{"formula": "orthorhombic KCeNiS3", "sg": "No. 63", "xc": "r²SCAN", "electron mass (along a) [m_e]": 2.7, "electron mass (along c) [m_e]": 8.2}
{"formula": "tetragonal LaCuTa2O7Br", "sg": "No. 123", "xc": "r²SCAN", "electron mass (in the ab plane) [m_e]": 1.2, "electron mass (along c) [m_e]": 4.7}
{"formula": "Ba2ScPuS6", "sg": "P21/c", "xc": "r2SCAN+rVV10", "electron mass (along b) [m_e]": 4.1, "electron mass (at 20° from the normal to the bc plane) [m_e]": 12}
{"formula": "monoclinic MoO3", "sg": "No. 7", "xc": "r2SCAN+rVV10", "electron mass (along c) [m_e]": 0.57, "electron mass (along b) [m_e]": 1.0}